Calculated properties

a free-standing (101) film of 6 cation layers cut from tetragonal (P42/nmc) ZrO2, indexed on a 3.6 × 3.6 × 5.2 Å cell, bare, doped with 1 Ge for Zr per 45 Å² cell, dopants in the outermost cation layer
functional: r2SCAN+rVV10
remark: not checked against measurements
mean effective coordination number of Ge: 4.0
mean bond length of Ge: 1.811 Å
mean Bader charge of Ge: 2.40 e
mean change in the bond vectors far from the dopants: 0.01 Å